Relaxed structures from a DFT study of interstitial O near the interface of orthorhombic HfO2(100) on amorphous SiO2

They can include metastable forms and reference structures, such as a clean host or a free molecule. Learned potentials proposed many of the starting structures, and made any amorphous part.

A periodic cell (Hf50O175Si37), relaxed in r2SCAN:
262
Lattice="11.2608 0 0 0.0512 11.2991 0 0 0 25.829" pbc="T T T"
O 11.144 10.232 0.02
O 6.688 1.087 0.128
O 2.86 6.022 0.152
O 4.922 7.648 0.205
O 9.256 1.913 0.294
O 0.326 6.77 0.316
O 7.222 8.851 0.261
O 4.843 4.147 0.406
O 2.43 10.921 0.38
Hf 2.389 1.842 0.938
Hf 9.062 4.12 0.94
Hf 1.079 4.963 0.945
Hf 3.532 9.297 1.072
Hf 11.236 8.584 1.174
Hf 6.789 10.698 1.239
Hf 5.862 2.796 1.338
Hf 4.603 5.879 1.276
Hf 10.41 0.616 1.423
Hf 8.181 7.386 1.391
O 8.741 10.705 1.735
O 4.211 1.597 1.772
O 10.854 3.689 1.829
O 6.542 6.186 1.86
O 1.838 8.423 1.876
O 0.933 1.091 2.44
O 7.657 3.321 2.403
O 2.004 3.391 2.422
O 5.303 10.049 2.378
O 9.879 7.904 2.54
O 3.195 5.565 2.64
O 8.846 5.588 2.561
O 4.139 7.876 2.628
O 6.453 1.012 2.707
O 10.982 10.193 2.66
O 0.705 6.106 2.934
O 5.277 3.992 3.02
O 7.468 8.624 2.99
O 3.002 10.671 3.015
O 9.752 1.617 3.105
Hf 4.584 0.51 3.587
Hf 0.247 2.839 3.599
Hf 7.022 5.094 3.627
Hf 2.4 7.301 3.596
Hf 9.227 9.66 3.697
Hf 5.62 8.554 3.943
Hf 7.905 1.809 4.002
Hf 3.403 4.054 3.991
Hf 10.252 6.282 4
Hf 1.244 10.837 3.965
O 3.467 1.956 4.445
O 10.278 4.217 4.501
O 5.78 6.486 4.461
O 1.227 8.748 4.487
O 8.05 11.048 4.516
O 0.489 1.286 5.011
O 7.251 3.555 5.035
O 9.508 8.076 5.031
O 5.028 10.308 4.989
O 2.719 5.799 5.09
O 1.65 3.535 5.19
O 8.414 5.809 5.193
O 3.9 8.043 5.216
O 10.653 10.338 5.242
O 6.133 1.286 5.288
O 9.102 2.013 5.742
O 4.63 4.232 5.709
O 0.149 6.51 5.712
O 6.896 8.782 5.686
O 2.432 11.044 5.711
Hf 4.535 6.307 6.238
Hf 2.279 1.798 6.254
Hf 9.055 4.069 6.266
Hf 0.041 8.604 6.252
Hf 6.817 10.85 6.258
Hf 10.301 0.624 6.602
Hf 5.81 2.852 6.638
Hf 1.337 5.108 6.625
Hf 8.074 7.399 6.578
Hf 3.605 9.638 6.563
O 10.88 3.96 7.143
O 6.375 6.221 7.1
O 1.881 8.523 7.112
O 4.099 1.698 7.166
O 8.62 10.77 7.169
O 0.831 1.103 7.577
O 9.833 7.934 7.614
O 5.364 10.185 7.594
O 7.586 3.431 7.683
O 3.126 5.615 7.658
O 8.728 5.662 7.808
O 4.223 7.911 7.785
O 10.969 10.168 7.813
O 6.492 1.136 7.936
O 1.956 3.357 7.878
O 0.75 6.241 8.315
O 9.727 1.767 8.366
O 5.226 3.905 8.404
O 7.475 8.536 8.37
O 3.082 10.714 8.386
Hf 2.466 7.387 8.841
Hf 4.728 0.605 8.936
Hf 0.167 2.859 8.916
Hf 6.905 5.185 8.879
Hf 9.154 9.711 8.912
Hf 10.165 6.392 9.146
Hf 1.212 10.77 9.12
Hf 5.598 8.616 9.161
Hf 7.89 1.961 9.308
Hf 3.39 4.002 9.292
O 5.558 6.468 9.629
O 1.202 8.722 9.64
O 10.291 4.343 9.789
O 8.246 0.028 9.947
O 3.467 1.902 9.897
O 0.593 1.19 10.089
O 2.665 5.802 10.218
O 9.607 8.101 10.192
O 5.343 10.386 10.209
O 10.661 10.322 10.344
O 7.26 3.73 10.396
O 8.374 5.934 10.38
O 3.826 8.171 10.461
O 6.11 1.553 10.582
O 1.572 3.503 10.577
O 6.647 8.199 10.927
O 9.172 2.248 11.04
O 4.496 4.218 11.018
O 11.249 6.531 11.011
O 2.318 10.814 11.093
O 7.555 9.309 11.222
Hf 4.392 6.341 11.381
Hf 0.133 8.634 11.414
Hf 2.169 1.556 11.462
Hf 9.028 4.24 11.454
Hf 9.971 0.458 11.621
Hf 6.71 11.193 11.706
Hf 1.212 5.233 11.825
Hf 8.334 7.42 11.889
Hf 5.878 3.236 12.154
O 6.177 5.831 12.255
O 1.829 8.241 12.289
Hf 3.388 9.445 12.252
O 10.817 3.97 12.49
O 8.383 0.042 12.627
O 0.305 1.483 12.593
O 2.963 5.803 12.8
O 9.947 8.124 12.912
O 10.927 10.307 12.886
O 3.423 1.099 12.959
O 8.796 5.721 12.99
O 5.176 10.452 13.021
O 6.005 1.405 13.117
O 4.673 7.637 13.087
O 1.891 3.32 13.239
O 7.591 3.674 13.268
Si 0.294 2.87 13.397
Si 6.067 6.913 13.544
O 7.267 7.952 13.501
O 4.532 3.531 13.63
O 0.752 5.888 13.739
Si 4.733 0.584 13.758
Si 10.348 9.279 14.005
O 2.795 9.876 14.131
Si 7.895 5.023 14.186
Si 2.231 6.149 14.284
Si 3.13 3.558 14.384
O 6.532 5.816 14.695
O 0.371 8.789 14.828
O 11.018 2.703 14.861
O 2.57 7.462 15.136
Si 1.954 8.961 15.145
O 9.186 9.578 15.093
O 2.815 4.924 15.175
O 4.73 0.716 15.387
O 2.825 2.386 15.465
O 8.831 4.923 15.49
O 0.405 0.307 15.94
Si 11.044 1.77 16.177
Si 4.07 1.869 16.353
O 9.544 7.346 16.421
O 5.016 3.195 16.524
O 9.491 1.568 16.577
Si 9.226 8.932 16.598
Si 9.464 5.765 16.73
O 1.888 9.559 16.671
O 10.865 5.045 17.11
Si 0.623 10.47 17.111
O 0.571 2.617 17.306
O 7.472 3.103 17.258
O 7.806 9.135 17.405
O 10.475 9.666 17.353
Si 6.02 3.612 17.721
Si 8.662 2.187 17.814
O 3.654 1.425 17.861
Si 11.084 3.793 18.129
O 6.091 5.181 18.142
O 8.635 5.574 18.088
O 0.944 11.295 18.47
O 8.005 0.976 18.644
O 9.702 3.102 18.67
Si 7.082 8.905 18.868
O 5.559 2.767 19.021
Si 7.346 5.813 18.992
O 5.462 9.036 19.137
Si 4.25 1.87 19.321
O 7.335 7.382 19.298
O 0.71 4.254 19.372
O 1.259 6.868 19.661
Si 8.425 0.104 19.932
O 7.778 9.953 19.885
Si 0.344 10.931 19.925
O 0.541 9.348 20.045
O 10.056 11.266 19.98
O 4.714 0.551 20.106
O 3.298 2.678 20.377
O 7.486 5.059 20.409
Si 1.169 5.41 20.368
O 3.076 8.699 20.364
Si 1.54 8.208 20.535
Si 4.685 8.766 20.559
O 2.642 5.12 20.936
O 0.995 0.458 21.105
O 8 0.916 21.237
O 5.092 4.372 21.179
O 5.19 7.418 21.307
Si 3.583 3.919 21.417
O 0.173 5.5 21.647
Si 4.691 0.174 21.684
Si 6.591 4.625 21.679
O 5.062 9.902 21.658
O 1.072 7.92 22.066
O 3.268 0.434 22.343
O 7.22 3.268 22.263
Si 7.242 1.671 22.406
Si 1.698 0.673 22.527
O 5.754 1.057 22.521
O 6.498 5.776 22.82
Si 0.443 6.608 22.804
Si 5.455 7.019 22.859
O 3.404 3.679 23.017
O 1.409 2.154 23.119
O 4.07 6.69 23.613
O 1.23 10.897 23.636
O 10.342 6.767 23.652
O 6.157 8.225 23.711
O 8.093 1.398 23.761
O 1.599 6.196 23.839
Si 2.526 2.856 24.108
Si 2.808 6.954 24.628
O 3.315 1.737 24.944
O 2.634 8.483 25.127
Si 7.892 1.928 25.247
Si 10.131 6.435 25.24
Si 5.852 8.684 25.212
Si 1.132 11.073 25.222
O 1.874 3.58 25.468
O 10.625 4.785 25.492
O 7.4 3.429 25.597
O 5.179 10.109 25.594
O 0.573 1.242 25.743
O 8.584 5.891 25.788
O 9.628 7.984 25.825

A periodic cell (Hf50O175Si37, charge +1, net moment 1 μB), relaxed in r2SCAN:
262
Lattice="11.2608 0 0 0.0512 11.2991 0 0 0 25.829" pbc="T T T"
O 9.626 7.982 -0.002
O 11.144 10.236 0.027
O 6.69 1.081 0.133
O 2.85 6.02 0.171
O 4.916 7.65 0.21
O 9.256 1.903 0.298
O 0.314 6.76 0.327
O 7.219 8.844 0.265
O 4.839 4.136 0.425
O 2.432 10.919 0.385
Hf 2.4 1.842 0.932
Hf 9.061 4.112 0.936
Hf 1.07 4.949 0.927
Hf 3.53 9.29 1.065
Hf 11.239 8.582 1.169
Hf 6.794 10.691 1.238
Hf 5.871 2.786 1.344
Hf 4.605 5.879 1.269
Hf 10.417 0.613 1.425
Hf 8.186 7.382 1.392
O 8.746 10.698 1.745
O 4.217 1.587 1.779
O 10.853 3.682 1.835
O 6.542 6.18 1.867
O 1.837 8.418 1.887
O 7.668 3.316 2.413
O 2.013 3.398 2.423
O 5.315 10.053 2.391
O 0.942 1.091 2.452
O 9.887 7.9 2.543
O 8.852 5.585 2.565
O 4.144 7.884 2.634
O 6.465 1.01 2.715
O 3.234 5.568 2.668
O 10.993 10.189 2.665
O 0.721 6.096 2.947
O 5.293 3.963 3.045
O 7.476 8.615 2.999
O 3.012 10.666 3.027
O 9.762 1.61 3.119
Hf 4.59 0.509 3.585
Hf 0.26 2.838 3.594
Hf 7.024 5.091 3.623
Hf 2.408 7.294 3.592
Hf 9.233 9.658 3.692
Hf 5.625 8.554 3.942
Hf 7.916 1.804 4.001
Hf 3.416 4.05 3.998
Hf 10.261 6.275 3.993
Hf 1.255 10.834 3.965
O 3.464 1.948 4.452
O 10.287 4.21 4.512
O 5.791 6.488 4.472
O 1.237 8.742 4.497
O 8.055 11.045 4.524
O 0.499 1.286 5.028
O 9.521 8.072 5.038
O 5.037 10.311 5.009
O 7.266 3.554 5.051
O 2.727 5.801 5.11
O 1.658 3.535 5.202
O 8.421 5.804 5.189
O 3.915 8.044 5.231
O 10.657 10.338 5.243
O 6.137 1.292 5.293
O 4.642 4.238 5.72
O 0.148 6.5 5.726
O 6.903 8.781 5.689
O 2.436 11.034 5.726
O 9.11 2.008 5.764
Hf 2.283 1.792 6.247
Hf 4.551 6.315 6.245
Hf 0.062 8.595 6.237
Hf 6.817 10.848 6.249
Hf 9.061 4.068 6.258
Hf 10.322 0.624 6.592
Hf 5.841 2.869 6.628
Hf 1.353 5.112 6.626
Hf 8.078 7.391 6.562
Hf 3.632 9.628 6.579
O 6.392 6.187 7.101
O 1.902 8.508 7.121
O 4.109 1.722 7.158
O 10.886 3.934 7.157
O 8.626 10.781 7.17
O 0.835 1.126 7.612
O 9.847 7.934 7.626
O 5.388 10.194 7.636
O 7.614 3.411 7.708
O 3.142 5.628 7.673
O 8.746 5.654 7.806
O 4.26 7.931 7.831
O 10.997 10.163 7.79
O 6.508 1.137 7.927
O 1.977 3.372 7.892
O 0.755 6.228 8.335
O 7.486 8.512 8.339
O 9.736 1.702 8.436
O 5.243 3.923 8.411
O 3.069 10.752 8.362
Hf 2.487 7.394 8.842
Hf 9.172 9.696 8.847
Hf 4.713 0.646 8.879
Hf 0.173 2.89 8.903
Hf 6.923 5.183 8.876
Hf 10.157 6.402 9.148
Hf 1.226 10.768 9.107
Hf 7.89 1.904 9.32
Hf 3.409 4.036 9.291
Hf 5.668 8.646 9.258
O 1.206 8.727 9.645
O 5.671 6.563 9.666
O 10.279 4.338 9.8
O 3.489 1.942 9.901
O 8.199 11.172 10.014
O 0.56 1.21 10.145
O 2.707 5.809 10.223
O 9.53 8.138 10.216
O 5.098 10.434 10.231
O 10.675 10.329 10.3
O 7.285 3.679 10.393
O 8.368 5.941 10.367
O 6.104 1.469 10.549
O 3.85 8.155 10.508
O 1.59 3.521 10.577
O 4.604 4.263 11.025
O 11.242 6.545 10.995
O 6.925 8.91 10.974
O 9.171 2.197 11.088
O 2.255 10.846 11.1
Hf 4.437 6.365 11.408
Hf 0.08 8.617 11.403
Hf 10.263 0.562 11.517
Hf 2.234 1.591 11.469
Hf 9.015 4.261 11.466
Hf 6.581 10.942 11.552
Hf 1.227 5.255 11.813
Hf 8.176 7.504 11.824
Hf 5.891 3.062 12.094
O 6.346 6.268 12.139
Hf 3.32 9.452 12.248
O 1.763 8.238 12.288
O 10.83 3.957 12.478
O 8.386 0.384 12.62
O 0.417 1.501 12.647
O 2.982 5.826 12.784
O 3.473 1.094 12.931
O 9.842 8.161 12.864
O 10.764 10.373 12.876
O 8.767 5.765 12.955
O 5.107 10.368 13.02
O 8.109 10.461 13.028
O 6.044 1.257 13.07
O 4.61 7.692 13.135
O 1.942 3.353 13.231
O 7.5 3.742 13.194
Si 0.348 2.918 13.425
O 4.585 3.481 13.585
Si 6.069 7.124 13.566
O 7.274 8.147 13.558
O 0.781 5.841 13.74
Si 4.752 0.518 13.754
Si 10.248 9.284 13.995
Si 7.826 5.093 14.13
O 2.717 9.9 14.111
Si 2.258 6.143 14.28
Si 3.199 3.558 14.373
O 6.459 5.899 14.598
O 0.318 8.793 14.74
O 11.042 2.71 14.868
O 2.526 7.473 15.121
Si 1.887 8.963 15.118
O 2.906 4.936 15.15
O 9.166 9.579 15.156
O 4.737 0.686 15.374
O 2.852 2.381 15.434
O 8.725 4.954 15.456
O 0.374 0.295 15.951
Si 11.035 1.768 16.185
Si 4.078 1.846 16.345
O 9.537 7.326 16.418
O 5.022 3.174 16.509
O 9.472 1.585 16.552
Si 9.213 8.904 16.644
O 1.829 9.532 16.647
Si 9.411 5.744 16.71
O 10.8 4.986 17.055
Si 0.596 10.461 17.128
O 0.563 2.601 17.32
O 7.464 3.099 17.26
O 7.792 9.098 17.438
O 10.461 9.643 17.389
Si 6.009 3.6 17.722
O 3.651 1.402 17.846
Si 8.645 2.172 17.811
Si 11.052 3.78 18.123
O 6.07 5.17 18.143
O 8.605 5.57 18.081
O 0.943 11.275 18.482
O 7.991 0.946 18.62
O 9.684 3.076 18.677
Si 7.066 8.885 18.903
O 5.545 2.748 19.012
Si 7.324 5.797 19.003
O 5.447 9.024 19.153
Si 4.236 1.852 19.315
O 0.675 4.28 19.348
O 7.313 7.362 19.336
O 1.235 6.876 19.665
Si 8.408 0.099 19.929
O 7.766 9.944 19.905
Si 0.326 10.928 19.938
O 10.04 11.275 19.971
O 4.701 0.539 20.108
O 0.508 9.347 20.079
O 3.279 2.668 20.358
O 7.475 5.025 20.408
Si 1.151 5.414 20.361
O 3.052 8.709 20.361
Si 1.521 8.21 20.548
Si 4.657 8.761 20.569
O 2.626 5.11 20.914
O 0.976 0.463 21.111
O 7.983 0.933 21.22
O 5.077 4.361 21.166
O 5.151 7.408 21.317
Si 3.566 3.911 21.398
Si 4.678 0.166 21.688
Si 6.572 4.611 21.681
O 0.167 5.491 21.651
O 5.038 9.892 21.67
O 1.078 7.907 22.083
O 3.256 0.441 22.343
O 7.193 3.261 22.286
Si 7.23 1.663 22.407
Si 1.685 0.672 22.529
O 5.748 1.038 22.528
O 6.479 5.768 22.816
Si 0.437 6.595 22.809
Si 5.437 7.01 22.863
O 3.39 3.673 23.001
O 1.394 2.148 23.13
O 4.06 6.679 23.634
O 1.227 10.892 23.641
O 10.335 6.759 23.655
O 6.147 8.215 23.712
O 8.09 1.387 23.76
O 1.585 6.179 23.856
Si 2.523 2.853 24.099
Si 2.793 6.944 24.637
O 3.319 1.74 24.942
O 2.617 8.474 25.14
Si 7.894 1.918 25.244
Si 10.124 6.43 25.239
Si 5.851 8.68 25.211
Si 1.133 11.073 25.224
O 1.875 3.578 25.463
O 10.618 4.774 25.489
O 7.4 3.419 25.604
O 5.179 10.105 25.601
O 0.579 1.242 25.754
O 8.581 5.886 25.794

A periodic cell (Hf50O175Si37, charge +1, net moment 1 μB), relaxed in r2SCAN:
262
Lattice="11.2608 0 0 0.0512 11.2991 0 0 0 25.829" pbc="T T T"
O 11.157 10.242 0.021
O 6.701 1.091 0.128
O 2.862 6.026 0.169
O 4.925 7.657 0.211
O 9.267 1.916 0.296
O 0.326 6.768 0.325
O 7.229 8.849 0.264
O 4.847 4.144 0.421
O 2.446 10.927 0.378
Hf 2.411 1.851 0.926
Hf 9.072 4.122 0.939
Hf 1.081 4.958 0.926
Hf 3.542 9.299 1.066
Hf 11.251 8.59 1.167
Hf 6.805 10.7 1.232
Hf 5.881 2.796 1.342
Hf 4.617 5.885 1.27
Hf 10.428 0.621 1.419
Hf 8.197 7.391 1.394
O 8.756 10.704 1.739
O 4.228 1.595 1.772
O 10.865 3.693 1.832
O 6.552 6.188 1.867
O 1.85 8.425 1.886
O 0.954 1.099 2.44
O 7.678 3.326 2.41
O 2.025 3.405 2.422
O 5.329 10.058 2.387
O 9.9 7.908 2.542
O 8.863 5.595 2.569
O 4.155 7.893 2.642
O 6.474 1.02 2.709
O 3.243 5.576 2.666
O 11.004 10.198 2.661
O 0.733 6.107 2.948
O 5.302 3.976 3.041
O 7.488 8.618 3.004
O 3.025 10.674 3.018
O 9.773 1.62 3.111
Hf 4.603 0.515 3.58
Hf 0.272 2.846 3.59
Hf 7.035 5.1 3.626
Hf 2.418 7.301 3.593
Hf 9.244 9.666 3.69
Hf 5.638 8.561 3.947
Hf 7.926 1.814 3.995
Hf 3.428 4.059 3.997
Hf 10.274 6.284 3.997
Hf 1.268 10.843 3.958
O 3.484 1.958 4.45
O 10.301 4.221 4.508
O 5.803 6.497 4.478
O 1.255 8.75 4.498
O 8.066 11.055 4.517
O 0.514 1.29 5.008
O 7.276 3.561 5.042
O 9.535 8.08 5.036
O 5.05 10.32 5.005
O 2.741 5.81 5.111
O 1.674 3.541 5.206
O 8.432 5.814 5.197
O 3.93 8.056 5.248
O 10.674 10.344 5.236
O 6.149 1.3 5.292
O 4.653 4.249 5.722
O 0.17 6.507 5.73
O 6.918 8.791 5.698
O 2.453 11.041 5.72
O 9.126 2.021 5.751
Hf 2.303 1.796 6.248
Hf 4.556 6.325 6.249
Hf 0.08 8.604 6.234
Hf 9.077 4.072 6.257
Hf 6.824 10.859 6.25
Hf 10.334 0.634 6.574
Hf 5.838 2.866 6.628
Hf 1.373 5.114 6.63
Hf 8.092 7.4 6.566
Hf 3.643 9.646 6.591
O 6.392 6.216 7.117
O 1.918 8.516 7.134
O 4.116 1.725 7.174
O 10.903 3.959 7.156
O 8.64 10.787 7.151
O 0.837 1.137 7.574
O 9.864 7.93 7.611
O 5.395 10.206 7.629
O 7.609 3.423 7.687
O 3.155 5.649 7.686
O 8.749 5.656 7.805
O 11.007 10.172 7.785
O 6.506 1.151 7.936
O 2.004 3.379 7.907
O 4.284 7.948 7.863
O 0.783 6.228 8.349
O 9.745 1.726 8.413
O 5.236 3.94 8.415
O 7.504 8.532 8.373
O 3.073 10.771 8.379
Hf 9.2 9.719 8.829
Hf 4.726 0.647 8.923
Hf 0.198 2.863 8.905
Hf 6.91 5.182 8.86
Hf 2.504 7.413 8.857
Hf 10.193 6.375 9.115
Hf 1.219 10.78 9.124
Hf 7.906 1.917 9.302
Hf 3.414 4.041 9.329
Hf 5.679 8.678 9.271
O 5.736 6.591 9.74
O 1.186 8.717 9.654
O 10.279 4.312 9.796
O 8.224 11.205 9.945
O 3.531 1.968 9.983
O 0.628 1.216 10.083
O 2.726 5.833 10.248
O 9.554 8.115 10.167
O 5.183 10.435 10.214
O 8.381 5.92 10.339
O 10.651 10.328 10.327
O 7.285 3.695 10.369
O 3.871 8.184 10.52
O 6.15 1.468 10.575
O 1.597 3.537 10.592
O 4.678 4.344 11.039
O 11.198 6.524 11.025
O 9.105 2.186 11.133
O 6.977 8.925 11.105
O 2.241 10.813 11.088
Hf 9.031 4.226 11.45
Hf 4.445 6.415 11.431
Hf 0.097 8.617 11.41
Hf 2.161 1.556 11.482
Hf 6.715 10.97 11.634
Hf 9.946 0.399 11.652
Hf 8.227 7.459 11.655
Hf 1.221 5.252 11.823
Hf 5.885 3.033 12.057
O 6.384 6.6 12.267
O 1.789 8.19 12.257
Hf 3.294 9.492 12.288
O 10.806 3.961 12.493
O 0.277 1.458 12.59
O 8.437 11.058 12.588
O 3 5.768 12.801
O 3.45 0.968 12.924
O 8.74 5.812 12.927
O 9.678 8.228 12.858
O 10.967 10.258 12.894
O 5.157 10.339 13.035
O 6.072 1.252 13.085
O 1.891 3.253 13.222
O 7.446 3.797 13.166
O 4.488 7.715 13.166
Si 0.278 2.847 13.396
O 4.527 3.391 13.537
Si 4.774 0.497 13.744
O 0.784 5.812 13.747
Si 5.914 7.235 13.748
Si 10.276 9.267 13.992
Si 7.818 5.125 14.095
O 6.98 8.589 14.052
O 2.665 9.835 14.146
Si 3.156 3.472 14.35
Si 2.264 6.08 14.293
O 6.494 5.971 14.615
O 0.282 8.64 14.762
O 10.999 2.669 14.856
O 2.886 4.848 15.144
O 6.092 8.476 15.082
Si 1.85 8.872 15.14
O 9.183 9.623 15.132
O 2.53 7.398 15.16
O 4.756 0.658 15.368
O 2.835 2.306 15.43
O 8.721 4.965 15.415
O 0.383 0.278 15.96
Si 11.023 1.746 16.185
Si 4.082 1.809 16.334
O 9.475 7.347 16.378
O 5.01 3.153 16.479
O 9.469 1.542 16.579
Si 9.206 8.937 16.625
Si 9.396 5.759 16.676
O 1.794 9.472 16.657
O 10.789 5.009 17.021
Si 0.599 10.445 17.136
O 7.456 3.095 17.224
O 0.546 2.612 17.302
O 7.786 9.146 17.418
O 10.454 9.642 17.391
Si 6 3.597 17.684
O 3.668 1.377 17.842
Si 8.632 2.175 17.806
O 8.591 5.574 18.045
Si 11.037 3.801 18.094
O 6.058 5.173 18.088
O 0.968 11.256 18.485
O 7.957 0.978 18.643
O 9.668 3.103 18.652
Si 7.059 8.91 18.883
O 5.54 2.768 18.989
Si 7.303 5.806 18.958
O 5.443 9.058 19.152
Si 4.246 1.855 19.305
O 0.655 4.311 19.319
O 7.29 7.373 19.275
O 1.238 6.897 19.662
O 9.991 0.004 19.924
Si 8.407 0.107 19.926
O 7.78 9.945 19.894
Si 0.325 10.937 19.937
O 4.734 0.559 20.111
O 0.491 9.357 20.106
O 3.277 2.667 20.34
Si 1.145 5.428 20.345
O 7.452 5.045 20.368
O 3.049 8.735 20.358
Si 1.522 8.225 20.553
Si 4.656 8.785 20.569
O 2.621 5.108 20.887
O 0.962 0.479 21.113
O 7.998 0.909 21.241
O 5.07 4.363 21.151
O 5.152 7.429 21.309
Si 3.56 3.911 21.381
O 0.172 5.501 21.643
Si 4.688 0.187 21.691
Si 6.569 4.62 21.651
O 5.037 9.911 21.676
O 1.096 7.909 22.089
O 7.207 3.27 22.242
O 3.256 0.47 22.323
Si 7.239 1.676 22.403
Si 1.685 0.685 22.524
O 5.754 1.057 22.536
O 6.481 5.774 22.789
Si 0.449 6.597 22.808
Si 5.442 7.019 22.852
O 3.382 3.68 22.984
O 1.388 2.158 23.129
O 4.068 6.686 23.627
O 1.243 10.898 23.635
O 10.346 6.765 23.654
O 6.157 8.216 23.71
O 8.101 1.419 23.756
O 1.596 6.178 23.856
Si 2.523 2.862 24.092
Si 2.803 6.95 24.635
O 3.322 1.749 24.931
O 2.626 8.479 25.138
Si 7.904 1.934 25.244
Si 10.135 6.439 25.239
Si 5.86 8.684 25.209
Si 1.147 11.079 25.219
O 1.882 3.587 25.459
O 10.628 4.784 25.488
O 7.409 3.433 25.606
O 5.19 10.111 25.595
O 0.59 1.248 25.746
O 8.591 5.895 25.796
O 9.637 7.99 25.826
